DFT results

Formula & Symmetry & Case & Functional & Remark & Result \\
\hline
L12 Ni₃Ge & - & (311) facet, film thickness 4.3 Å & BEEF-vdW & - & near-Fermi-level density of states (DOS, window half-width ≈ 0.2 eV) 1.021 states/eV per atom \\
Pt3Pd3GeSi2 & P3 & neutral Pt-on-Pd antisite, 27-atom cell & v2-sregTM & - & near-Fermi-level density of states (DOS, window half-width ≈ 0.4 eV) 0.217 states/eV per atom \\
YPtAu2 & I4/mmm & (100) surface, 8.1 Å film & SOGGA & - & electron work function 4.34 eV \\
SeS₃ & P1 & - & PBEsol+D3 & doubtful: it includes the strain energy of another functional's geometry & mixing energy relative to Se and S in the C2/c structure 22.71 meV atom⁻¹ \\
CsKPb₂Bi₂ & Cm & - & hybrid DFT (HSE06) & - & near-Fermi-level density of states (DOS, window half-width ≈ 0.4 eV) 0.061 states/eV per atom \\
Sr₄Sb₂N & - & slab model of the (100) surface, ~10 Å thick, indexed on the ordered crystal's axes, outermost Sb replaced by Bi & BEEF-vdW & - & electron work function 3.79 eV \\
HfTi₅In₆ & Immm & - & DFT (r2SCAN) & - & formation energy from the elements -0.26 eV atom⁻¹ \\
ScTiNi & Pnma & - & DFT (PBEsol) & - & near-Fermi-level density of states (DOS, window half-width ≈ 0.4 eV) 0.865 states/eV per atom; shear modulus (VRH average) 40.29 GPa; aggregate Young's modulus Y (VRH) 108.2 GPa; Poisson's ratio (Voigt–Reuss–Hill average) 0.342; aggregate compressional wave velocity VP 5.716 km/s; transverse sound velocity vt of the polycrystalline aggregate 2.798 km/s \\
hafnium germanate & I4₁/amd & (100) facet, film thickness 10.0 Å & HSE12s & - & ionization potential 8.68 eV \\
SrMgPdSi2 & I-4m2 & neutral Pd-on-Si antisite, 25-atom cell & hybrid DFT (HSE06) & - & near-Fermi-level density of states (DOS, window half-width ≈ 0.4 eV) 0.294 states/eV per atom \\
Zr₂Ga & P6₃/mmc & (101̄0) facet, film thickness 12.5 Å & DFT (r2SCAN) & - & near-Fermi-level density of states (DOS, window half-width ≈ 0.2 eV) 1.155 states/eV per atom \\
CaNiGa₆ & P4/mmm & Cd at the Ga position (5-fold site), 1 in every 24 substituted & DFT (PBEsol) & - & substitution energy 0.59 eV \\
HfRh₆Ga & P4/mmm & neutral Rh monovacancy (site 1 of 2), 32-atom supercell & DFT (PBEsol) & - & near-Fermi-level density of states (DOS, window half-width ≈ 0.4 eV) 0.937 states/eV per atom \\
LiH₃N₃C₃O₃Cl & R3m & Br at the Cl position, 1 in every 4 substituted & hybrid DFT (HSE06) & - & calculated widest gap in the density of states around EF 5.986 eV; calculated HOMO-LUMO energy gap ΔEHL 5.986 eV \\
Mg₃WRh₄ & I4/mmm & - & DFT (PBEsol) & - & cell volume per atom 14.6 Å³/atom \\
RuTlF6 & R-3 & - & PBEsol+SOC & - & maximum local spin moment 2.038 μ_B; maximum absolute m_orb over all atomic sites 0.037 μ_B \\
Sn₃Ge₇Si₂ & Cm & - & HSE12 & - & near-Fermi-level density of states (DOS, window half-width ≈ 0.4 eV) 0.006 states/eV per atom \\
La3Te4 & I-43d & neutral Te vacancy, 28-atom cell, Te-rich & hybrid DFT (HSE06) & doubtful: it includes the strain energy of another functional's geometry & ΔEf 3.35 eV \\
TaMoN2 & P-3m1 & (11-20) surface, 8.6 Å film & hybrid DFT (HSE06) & - & near-Fermi-level density of states (DOS, window half-width ≈ 0.2 eV) 0.298 states/eV per atom \\
Sr₃Sc₂Cu₂O₅Se₂ & I4/mmm & S at the Se position, 1 in every 4 substituted & DFT (PBEsol) & - & substitution energy -0.26 eV \\
Zr₃Ti₅N₈ & F222 & - & DFT (r2SCAN) & - & near-Fermi-level density of states (DOS, window half-width ≈ 0.4 eV) 0.422 states/eV per atom \\
Ni₃InAl₂ & P4/mmm & (110) facet, film thickness 4.1 Å & DFT (r2SCAN) & - & electron work function 4.67 eV \\
TaPtSe₅ & Cmcm & two-dimensional structure, 2L & N12-SX & - & calculated band gap 0.00 eV \\
PtNi₂Cu₃ & P3m1 & (112̄0) facet, film thickness 3.9 Å & DFT (r2SCAN) & doubtful & electron work function 4.55 eV \\
MgPtPdAg & Pmmm & neutral Ag monovacancy, 32-atom supercell & r²SCAN+D3(BJ) & - & near-Fermi-level density of states (DOS, window half-width ≈ 0.4 eV) 0.372 states/eV per atom \\
Sr2MnO3Cl & P4/nmm & (100) surface, 7.7 Å film & HISS & doubtful: this k-mesh is coarse for a metal & ionization potential 5.45 eV \\
Ru₆GeSi₅ & Pmmm & neutral Si monovacancy (site 1 of 3), 24-site supercell, all Δμ = 0 relative to the elemental phases & DFT (PBEsol) & - & ΔEf 2.00 eV \\
Ag₁₃AlGa₁₂O₂₆ & R3̄ & - & hybrid DFT (HSE06) & - & a 10.78 angstrom; c-axis length 18.54 angstrom \\
NiTa2O6 & P42/mnm & Ag substituting for Ta, 1 in 8 & DFT (r2SCAN) & - & total spin moment per cell 7.999 μ_B; maximum local spin moment 1.731 μ_B \\
Y₂IrRh & P4/mmm & - & DFT (r2SCAN) & - & a 4.828 angstrom; c-axis length 3.420 angstrom \\
Sc2Zn2Sn & P4/mbm & neutral Sc vacancy, 30-atom cell & mBEEF & - & near-Fermi-level density of states (DOS, window half-width ≈ 0.4 eV) 0.570 states/eV per atom \\
Mg₂B & P3̄m1 & (112̄0) facet, film thickness 6.3 Å & MGGAC & - & electron work function 3.71 eV \\